Calculated properties

rMS-RPBEl gives Sc4Co3Ga (P4/mmm) a magnetization M of 0.2 μB per atom.